ωB97M-V//ωB97X-D3(BJ) run on formation of the Cl⁺ fragment ion from gaseous HfCl3(NH2)⁺ by neutral loss of HfCl2(NH2) (remark: not checked against measurements) finished: dissociation energy at 0 K = 8.42 eV
r2SCAN run on diffusion of the pair of substitutional As and a vacancy on Si sites along the Σ5 (310)[001] symmetric tilt grain boundary in diamond-cubic Si, charge 0 (remark: not checked against measurements) finished: segregation energy from the same defect in bulk Si (negative if bound) = -1.07 eV
rev-vdW-DF2//r²SCAN+rVV10 run on clean (110) facet of Mo, tetrakis(dimethylamido)molybdenum adsorbed on a full inhibitor layer of bis(dimethylamino)dimethylsilane (bound by SiMe2(NMe2)2 → SiC6H17N2* + ½ H2; 2.0 per nm²), 1.54 nm² surface unit cell (remark: not checked against measurements; its electronic state is in doubt) finished: molecular adsorption energy (negative if bound) = -0.46 eV
ωB97M-V/C-PCM//B3LYP-D4 run on the aqueous cleavage of the P-O bond of PO(OH)2-OPO(OH)2 (a cluster model of phosphosilicate glass) by HF2⁻, 3 further explicit waters, etchant at 1 mol/L, associative path (remark: this method missed its lab check; in ωB97M-V/SMD it lies below a neighboring minimum, so is no barrier from that side) finished: Gibbs energy of the second transition state relative to the separated reactants (H transfer, 25 °C) = 11.4 kJ/mol
one-shot HSE06 on r²SCAN+rVV10 orbitals and geometries run on a free-standing (-111) film of 5 cation layers cut from monoclinic (P21/c) ZrO2, with 2 H2O taken up on each face per 44 Å² cell (remark: not checked against measurements) finished: energy relative to the bulk monoclinic (P21/c) phase and free H2O at 0 K = 60.9 meV per cation
PBEsol ΔSCF on r²SCAN+rVV10 geometries run on amorphous Al2O3 bearing 7.2 OH groups per square nanometer, I atom (no bond to the surface; accepting 3 H bonds from O) of reacted SiI4 (split into I3Si (on O) and I (with no bond to the surface)), 0.90 nm⁻² coverage (remark: its lab check passed, but had no case like this; one small patch, and a learned potential made the glass; the surface is metastable, as it has a lower form; other products may be lower) finished: core-level I 3d5/2 binding energy (from the vacuum level of the adsorbate-free surface, calibrated to one measured line) = 623.70 eV
r²SCAN+rVV10 run on single Sb atom on freestanding monolayer 1H-MoSe2 with a V_Mo defect, at its landing site (remark: this method missed its lab check) finished: distance from the sheet's mid-plane = 2.73 Å
LAK on r²SCAN geometries run on non-crystalline InGaZnO4, In atom (bonded to 6 O; 3.43 Å from the defect) at interstitial H (charge -1; as H on metal; nearest metals Zn at 1.7 Å, Ga at 1.9 Å, In at 3.0 Å, In at 3.3 Å and Zn at 3.4 Å) (remark: such values missed their lab check, which had only other elements; a learned potential made the glass; usually not the lowest form at this charge) finished: quadrupole coupling C_Q of ¹¹⁵In = 180 MHz
r²SCAN + harmonic transition-state theory run on C dangling bond back-bonded to three Si atoms near the interface of SiO2 on the polar (0001) and (000-1) faces of 4H-SiC, 0.8 Å into the 4H-SiC from interface 2, the C face, (000-1), of 4H-SiC against SiO2, total charge 0, reaction: C-H → bare C + H in a nearby bond (remark: one path at one site in one model; only H's modes are counted; no tunnelling; the same calculation in HSE06 missed its lab check) finished: kinetic isotope effect on the forward rate, hydrogen over deuterium (at 125 °C) = 3.4, kinetic isotope effect on the forward rate, hydrogen over deuterium (at 400 °C) = 2.2, kinetic isotope effect on the reverse rate, hydrogen over deuterium (at 125 °C) = 3.1, kinetic isotope effect on the reverse rate, hydrogen over deuterium (at 400 °C) = 2.1
r²SCAN + harmonic transition-state theory run on TaN (P-62m), chlorine hopping between interstitial positions, at rest Cl takes a site of N and pushes that atom out, in the fastest direction, nearly isotropic, under 1 bar each of HCl and H2, as if the solution stayed dilute and no compound formed (remark: not checked against measurements; the small cell strains the interstitial, raising its energy; the small cell strains the saddle, raising its energy; one saddle of the network is mostly a move of host atoms, with an assumed prefactor; a lower path may have been missed) finished: log10 of the permeability in atoms/(m s) (100 °C) = -142.6, log10 of the permeability in atoms/(m s) (400 °C) = -71.3, log10 of the permeability in atoms/(m s) (800 °C) = -38.1
r²SCAN ΔSCF run on amorphous In-Ga-Zn oxide (In:Ga:Zn = 3:1:2), O atom (neighbours Ga at 1.83 Å (which has 4 O), Zn at 1.86 Å (4 O), In at 2.08 Å (5 O); 3.05 Å from the defect) at an O vacancy holding one H (charge +1; as H on metal; the missing O was bonded to 2 In, 1 Ga and 1 Zn; nearest metals In at 2.0 Å, In at 2.2 Å, Ga at 2.3 Å, Zn at 2.9 Å and Ga at 3.3 Å) (remark: not checked against measurements; a learned potential made the glass; without the cell's charged background, about 0.2 eV higher per unit of positive charge) finished: core-level O 1s binding-energy shift (relative to its element's mean in the defect-free film) = 0.19 eV
ωB97M-V/SMD//B3LYP-D4 run on neutral Ge–Si bond hydrolysis in Ge(SiH3)2(OH)–SiH3 (SiGe cluster model) in water, direct reaction in pure water with 3 more waters included explicitly, no intermediate adduct (remark: this method missed its lab check; ωB97M-V's barriers for Ge and SiGe are far above those from measured etch rates) finished: Gibbs energy barrier at 25 °C (largest rise from the reactants or any minimum reached first) = 164.1 kJ/mol, log10 of the Eyring rate per bond in s⁻¹ (25 °C, in pure water) = -15.9
r2SCAN run on amorphous In-Ga-Zn-O (In:Ga:Zn = 1:3:2), Ga atom (bonded to 4 O; 3.76 Å from the defect) at interstitial H (charge -1; as a hydroxyl; nearest metals Ga at 2.4 Å, Zn at 2.7 Å, Ga at 2.9 Å, In at 3.1 Å and In at 3.2 Å) (remark: not checked against measurements; a learned potential made the glass; metals trap two of the electrons, and in HSE06 such forms are almost never as stable as charge +1; includes a lasting rearrangement of the glass; without the cell's charged background, about 0.2 eV higher per unit of positive charge; with the core hole its sign may differ) finished: initial-state Ga 1s binding-energy shift (relative to its element's mean in the defect-free film) = 0.22 eV, initial-state Ga 1s binding-energy shift (relative to the same atom without the defect) = -0.05 eV
scalar-relativistic CCSD(T) run on zinc–molybdenum neutral-atom pair in isolation, lowest potential curve found, separated-atom asymptote set to zero (remark: not checked against measurements) finished: interaction energy (0.7 Å apart) = 581.0 eV, interaction energy (0.8 Å apart) = 339.9 eV, interaction energy (0.9 Å apart) = 209.6 eV, interaction energy (1 Å apart) = 133.6 eV, interaction energy (1.1 Å apart) = 86.69 eV, interaction energy (1.2 Å apart) = 56.75 eV
r²SCAN on r²SCAN+rVV10 geometries run on Si3N4(0001) (β phase, NH2: 6.0 nm⁻², NH: 6.0 nm⁻²), C atom (bonded to 3 H and Al; one of 2 alike) of intact adsorbed AlMe2Cl, 0.67 nm⁻² coverage finished: Bader charge of C (ground state) = -0.67 e, Bader charge of C (with the core hole, counting its charge) = -1.35 e, adsorbate's gain of Bader electrons with the core hole (which overstates the charge transfer) = 0.07
ωB97M(2)//PBE0-D3(BJ) run on the gas-phase reaction Al(hfac)(CH3)2 → Al(hfac)(CH3) + CH3, hfac: hexafluoroacetylacetonate (remark: not checked against measurements) finished: reaction enthalpy at 298 K = 263.1 kJ/mol
ωB97M-V//r²SCAN+rVV10 run on HCOOH adsorbed on α-cristobalite SiO2(101) with 4.9 F per nm², molecularly adsorbed at 0.61 per nm² (remark: not checked against measurements) finished: adsorption energy (negative if bound) = -0.46 eV
r²SCAN with HSE06 band edges run on 3C-SiC, P_i defect, using elemental reference phases for the atomic chemical potentials (remark: a lower state may be missing; not checked against measurements) finished: formation energy with Fermi level in mid gap = 8.04 eV, most stable charge with Fermi level in mid gap = 2 e
LAK on r²SCAN geometries run on non-crystalline Ga2O3, H atom (neighbours Ga at 1.63 Å (which has 4 O), Ga at 1.95 Å (4 O); nearest O at 2.38 and 2.40 Å) at an O vacancy holding two H (charge +2; as one H on metal and a hydroxyl; the missing O was bonded to 3 Ga; nearest metals Ga at 1.8 Å, Ga at 1.9 Å, Ga at 2.2 Å, Ga at 2.8 Å and Ga at 2.9 Å) (remark: such values missed their lab check, which had only other elements; a learned potential made the glass) finished: quadrupole coupling C_Q of ²H = 0.060 MHz, field-gradient asymmetry η = 0.54
RPBE//rev-vdW-DF2 run on NH2 adsorbed on Co/Si-terminated CoSi(100) (remark: the same calculation in rev-vdW-DF2 missed its lab check) finished: formation energy (against NH3(g) and H2(g)) = -0.54 eV
rev-vdW-DF2 run on reaction Ru(cymene)(tmm)* + O* → Ru(tmm)* + cyclo[C(CH(CH3)2)CH(O)CHC(CH3)CHCH]* on Ru(0001), cymene: p-cymene, tmm: trimethylenemethane (remark: this method missed its lab check; the path may rise further; only an estimate, as no saddle converged) finished: activation barrier from the separately adsorbed reactants = 2.53 eV
LDA run on rutile TiO2 with 2 Y for Ti and 1 O vacancy in 8 formula units, lowest arrangement found, stress-free, space group Imm2, the ideal rutile cell's axes a ≤ b, single domain at 0 K and fixed strain (remark: the same calculation in r2SCAN+rVV10 missed its lab check; undoped rutile TiO2 comes out much too soft) finished: permittivity between fields of ±1 MV/cm (along c) = 39.5, polarization induced by 1 MV/cm (along c) = 3.41 μC/cm², energy density stored at 1 MV/cm (along c) = 1.70 J/cm³
HISS run on one added water molecule (whole or as two hydroxyls) in amorphous Ga-Zn oxide (Ga:Zn = 2:1), at a site beside a void where it rests at charge 0 as two hydroxyls, with O bonded to Ga at 1.87 Å, Zn at 2.06 Å, and O bonded to Ga at 1.88 Å, Zn at 2.05 Å (remark: a learned potential made the glass; not checked against measurements, and a related check on crystals missed; one site in one model) finished: energy as two hydroxyls less that as the whole molecule = -0.13 eV
transition-state theory on HSE06-D3(BJ)//r²SCAN+rVV10 run on clean Si(001)-2×1 with one As atom at the nearest top-layer site of the same type, not bonded to the site, reaction SiH3CH3(g) → SiH2CH3* + H* (dissociative adsorption) at the two atoms of one dimer (bare Si and bare Si), surface cell area 2.36 nm² (remark: r2SCAN+rVV10 missed its lab check on barriers) finished: log10 of the rate of crossing the barrier in s⁻¹ (from the gas at 1 Torr, per free site, 400 °C) = 4.1, log10 of the rate of crossing the barrier in s⁻¹ (from the gas at 1 Torr, per free site, 600 °C) = 3.6, log10 of the rate of crossing the barrier in s⁻¹ (from the gas at 1 Torr, per free site, 800 °C) = 3.3, log10 of the rate of crossing the barrier in s⁻¹ (from the gas at 1 Torr, per free site, 1000 °C) = 3.2, log10 of the rate constant of crossing the barrier in s⁻¹ (from the adsorbed state, 400 °C) = 10.2, log10 of the rate constant of crossing the barrier in s⁻¹ (from the adsorbed state, 600 °C) = 10.7